First-principles data

r2SCAN predicts that the tin telluride SnTe3 (P4/nmm) has a formation energy from the elements of -0.08 eV per atom.
WC predicts that Ba2 Br1 Na1 O6 (Fm-3m) (remark: doubtful: it includes the strain energy of another functional's geometry) has a formation energy from the elements of -1.48 eV per atom.
r2SCAN predicts that Hf4N2O5 (I4cm) (remark: doubtful: two programs disagree under PBEsol) has a formation energy from the elements of -3.19 eV per atom.
HSE06 gives Ge1 Mn4 Si1 Ta2 (P4/mmm) (remark: doubtful: it relaxed to a cell whose proportions differ from the given one's by over 8%) a formation energy from the elements of 0.01 eV per atom.
PBEsol gives the cobalt titanium telluride CoTi2Te4 (C2/m) a formation energy from the elements of -0.58 eV per atom.
MACE-MPA-0 (machine-learned potential) gives C6 Mo1 Si4 Zr1 (Pmm2) a formation energy from the elements of -0.08 eV per atom.
PBEsol gives Au2 Ba2 Lu1 Te6 Y1 (C2/m) a formation energy from the elements of -1.22 eV per atom.
vdW-DF-cx predicts that the Ni-Pt-Cu compound Ni3Pt4Cu (P4/mmm) (remark: doubtful: it includes the strain energy of another functional's geometry) has a formation energy from the elements of -0.09 eV per atom.
HSE06 predicts that Mg1 O6 Si2 Zn1 (P3m1) (remark: doubtful: it includes the strain energy of another functional's geometry) has a formation energy from the elements of -2.08 eV per atom.
LDA gives the lithium silver lead chloride LiAgPb2Cl6 (R3) a formation energy from the elements of -1.27 eV per atom.
HSE06 predicts that the sodium gold zirconium telluride NaAu3ZrTe4 (P-42m) has a formation energy from the elements of -0.47 eV per atom.
AM05 predicts that Al3 As2 Ga1 P1 Sb1 (Imm2) (Imm2 ordered phase, 100% dissimilar pairs) (remark: doubtful: it includes the strain energy of another functional's geometry) has a formation energy from the elements of -0.30 eV per atom.